crystal	system	theory	remark	result
Al(CH3)3Cl* + CoCl* → Al(CH3)2Cl* + Co(CH3)Cl* step on the (110) surface of CoAl with mixed Al/Co termination	-	r2SCAN+rVV10//rev-vdW-DF2	this method puts whole depositions too far uphill; the energy of spin polarization is rev-vdW-DF2's; the program warned about an electronic state; the slab's lower magnetic state isn't used	energy change of the surface reaction, each species adsorbed on its own -0.78 eV
RP-type layered perovskite Sr4Ti3O10	(001) film at -1% biaxial strain, space group Cmce	r2SCAN+rVV10	not checked against measurements	normalised weight w_O at the valence band edge 0.97; CBM Ti fraction 0.95
Mg solute at a symmetric Σ11 (332)/[1-10] tilt boundary in BCC Mo	substitutional at Mo site, 4.3 solute atoms/nm²	LAK + Landauer transport	the same calculation in r2SCAN missed its lab check on pure metals' clean boundaries; the solute changed the boundary's structure; may not be converged	change in specific resistance relative to the clean grain boundary -0.014 fΩ m²; Sharvin-corrected specific resistance 0.943 fΩ m²; mean electron reflectance 52.2 %; Landauer–Büttiker conductance per unit area 0.5531 ×10¹⁵ S/m²
8-formula-unit perovskite SrTiO3 cell containing 2 Y in place of Ti and 1 vacant O site	most stable configuration found, fully relaxed, P1 symmetry, pseudocubic a ≤ b ≤ c, clamped single-domain values at 0 K	LDA	the same calculation in r2SCAN+rVV10 missed its lab check; the cell is polar, so this may be a frozen ferroelectric's response; omits the quantum motion that keeps real SrTiO3 non-polar	static relative permittivity εr (lowest principal value) 24.5; intermediate principal value of the static permittivity tensor 33.1; largest principal zero-frequency dielectric constant 43.3